First-principles data

crystal	symmetry	case	functional	remark	result	measured
ZnMoO4	I41/a	-	r²SCAN	-	density ρ 5.563 g/cc	ZnMoO4 (P-1): density 4.34 g/cm³
Zn₂Lu	P6/mmm	-	r²SCAN	-	density ρ 9.100 g/cc; average nearest-neighbor distance 2.696 angstrom; unit-cell parameter a 4.376 angstrom; lattice parameter c 3.364 angstrom; average Zn-site bond length (3 nearest neighbors) 2.526 angstrom	-
Hf4N	Cmce	-	r²SCAN	-	density ρ 13.14 g/cc; average nearest-neighbor distance 2.218 angstrom; unit-cell parameter a 6.369 angstrom; unit-cell edge length b 11.24 angstrom; lattice parameter c 5.139 angstrom; mean first-shell distance at the Hf site 2.217 angstrom	-
C₄F₄S₃	P1̄	-	r²SCAN+D3(BJ)	-	density ρ 2.106 g/cc; average nearest-neighbor distance 1.486 angstrom; unit-cell parameter a 6.886 angstrom; unit-cell edge length b 7.367 angstrom; lattice parameter c 7.422 angstrom; mean first-shell distance at the F site 1.485 angstrom	-
Hg₂Eu	P6/mmm	-	GGA-PBEsol	-	density ρ 12.31 g/cc; average nearest-neighbor distance 3.031 angstrom; unit-cell parameter a 4.968 angstrom; lattice parameter c 3.490 angstrom; average Hg-site bond length (3 nearest neighbors) 2.868 angstrom	a = 4.97, c = 3.705 Å (AlB2 type)
SnCu₆	R3̄m	-	r²SCAN	-	density ρ 9.144 g/cc; average nearest-neighbor distance 2.458 angstrom; unit-cell parameter a 4.159 angstrom; lattice parameter c 18.18 angstrom; average Sn-site bond length (14 nearest neighbors) 2.779 angstrom	-
CoRuZr₄	I422	-	r²SCAN	-	density ρ 7.505 g/cc; average nearest-neighbor distance 2.746 angstrom; unit-cell parameter a 6.355 angstrom; lattice parameter c 5.752 angstrom; average Ru-site bond length (10 nearest neighbors) 2.772 angstrom	-
InCd₂NaS₄	I4̄2m	-	GGA-PBEsol	-	density ρ 3.987 g/cc; average nearest-neighbor distance 2.509 angstrom; unit-cell parameter a 6.033 angstrom; lattice parameter c 11.24 angstrom; average Na-site bond length (4 nearest neighbors) 2.687 angstrom	-
FeCo9Pd2	P3m1	-	GGA-PBEsol	-	density ρ 9.771 g/cc; average nearest-neighbor distance 2.445 angstrom; unit-cell parameter a 2.536 angstrom; lattice parameter c 24.39 angstrom; average Pd-site bond length (12 nearest neighbors) 2.587 angstrom	-
Cu₂InYTe₄	P2/m	-	r²SCAN	-	density ρ 6.195 g/cc; average nearest-neighbor distance 2.684 angstrom; unit-cell parameter a 7.088 angstrom; unit-cell edge length b 4.312 angstrom; lattice parameter c 7.409 angstrom; conventional unit cell angle β 95.32 deg	-
AlCrMo₄N₂	P6̄m2	-	GGA-PBEsol	-	density ρ 8.285 g/cc; average nearest-neighbor distance 2.275 angstrom; unit-cell parameter a 2.828 angstrom; lattice parameter c 14.20 angstrom; average Mo-site bond length (3 nearest neighbors) 2.123 angstrom	-
Al₇N₅P₂	I4̄m2	-	r²SCAN	-	density ρ 2.993 g/cc; average nearest-neighbor distance 1.985 angstrom; unit-cell parameter a 3.320 angstrom; lattice parameter c 32.31 angstrom; mean first-shell distance at the Al site 1.938 angstrom	-
Y2RePt3Si4	P-4m2	-	r²SCAN	-	density ρ 10.31 g/cc; average nearest-neighbor distance 2.576 angstrom; unit-cell parameter a 4.170 angstrom; lattice parameter c 9.834 angstrom; average Re-site bond length (4 nearest neighbors) 2.436 angstrom	-
Na2NiS2	Ibam	-	GGA-PBEsol	not the ground state	density ρ 2.940 g/cc; average nearest-neighbor distance 2.455 angstrom; unit-cell parameter a 6.106 angstrom; unit-cell edge length b 11.27 angstrom; lattice parameter c 5.543 angstrom; average Ni-site bond length (4 nearest neighbors) 2.227 angstrom	-
ScCs₂I₅	P4/mmm	-	HSE	-	density ρ 3.791 g/cc; average nearest-neighbor distance 3.196 angstrom; unit-cell parameter a 8.464 angstrom; lattice parameter c 5.780 angstrom; mean first-shell distance at the I site 2.877 angstrom	-
Hg₂SnZn₃S₆	P1	-	HSE	-	density ρ 5.297 g/cc; average nearest-neighbor distance 2.416 angstrom; unit-cell parameter a 6.726 angstrom; unit-cell edge length b 6.974 angstrom; lattice parameter c 6.994 angstrom; average Sn-site bond length (4 nearest neighbors) 2.783 angstrom	-
NiFe₂Nb₃	I4/mmm	-	GGA-PBEsol	-	density ρ 8.886 g/cc; average nearest-neighbor distance 2.607 angstrom; unit-cell parameter a 4.267 angstrom; lattice parameter c 18.44 angstrom; average Nb-site bond length (8 nearest neighbors) 2.630 angstrom	-
SnSbSe	Pnna	-	r²SCAN+rVV10	-	density ρ 5.268 g/cc; average nearest-neighbor distance 2.650 angstrom; unit-cell parameter a 5.719 angstrom; unit-cell edge length b 11.43 angstrom; lattice parameter c 12.33 angstrom; average Sb-site bond length (3 nearest neighbors) 2.850 angstrom	-
Al₂Mn₂La₂C	C2/m	AFM, alternating (010) planes	GGA-PBEsol	-	density ρ 5.681 g/cc; average nearest-neighbor distance 2.264 angstrom	-
Ti4SeTe7	P3m1	-	r²SCAN+rVV10	-	density ρ 5.878 g/cc; average nearest-neighbor distance 2.755 angstrom; unit-cell parameter a 3.729 angstrom; lattice parameter c 27.29 angstrom; average Ti-site bond length (6 nearest neighbors) 2.766 angstrom	-
Sn₅Cu₂Ag	Cm	-	r²SCAN	-	density ρ 7.812 g/cc; average nearest-neighbor distance 2.797 angstrom; unit-cell parameter a 8.355 angstrom; unit-cell edge length b 3.242 angstrom; lattice parameter c 13.17 angstrom; conventional unit cell angle β 99.21 deg	-
Co5PtCu	I4mm	-	GGA-PBEsol	-	density ρ 11.58 g/cc; average nearest-neighbor distance 2.454 angstrom; unit-cell parameter a 2.573 angstrom; lattice parameter c 23.97 angstrom; average Pt-site bond length (12 nearest neighbors) 2.606 angstrom	-
Mo₃TaS₈	Imm2	-	r²SCAN+D3(BJ)	-	density ρ 5.512 g/cc; average nearest-neighbor distance 2.411 angstrom; unit-cell parameter a 3.213 angstrom; unit-cell edge length b 24.42 angstrom; lattice parameter c 5.569 angstrom; average Ta-site bond length (6 nearest neighbors) 2.434 angstrom	-
Co10Au2In3Bi	Pmmm	-	r²SCAN	-	density ρ 10.77 g/cc; average nearest-neighbor distance 2.709 angstrom; unit-cell parameter a 5.563 angstrom; unit-cell edge length b 5.678 angstrom; lattice parameter c 7.503 angstrom; average Co-site bond length (12 nearest neighbors) 2.759 angstrom	-